Simulation summary

Ca₂GdIr [Cmcm] | rVV10+U | electronic density of states near the Fermi level (within about 0.2 eV) 0.588 states/eV per atom | spin polarization ratio near the Fermi energy 12.38 % | highest spin moment of any atom 6.939 μ_B
Ta₇Co [Pm3̄], ε_biax = +0.75% in the (001) plane | GGA-PBEsol | electronic density of states near the Fermi level (within about 0.2 eV) 1.003 states/eV per atom | strain energy Es 2.062 meV atom⁻¹ | average in-plane normal stress (+ tensile, − compressive) 2.699 GPa
IrAgCu₂Al₄ [P3m1], +0.8% [0001] uniaxial strain | GGA-PBEsol | calculated bandgap energy 0.00 eV
MoNiB₂ [Pnma] | GGA-PBEsol | electronic density of states near the Fermi level (within about 0.4 eV) 0.283 states/eV per atom
URhGa5 [P4/mmm], +0.8% uniaxial strain along [100] | r²SCAN | cell volume per atom 17.7 A^3/atom
BaMg5Cd2 [Immm] | r²SCAN | cell volume per atom 27.2 A^3/atom
AlNbO4 [P2/c] | evGW@r2SCAN | calculated minimum direct energy gap 5.820 eV
Pd₃Co₂ [Cmmm], parallel spin configuration | LDA | magnetic moment 0.92 μB per atom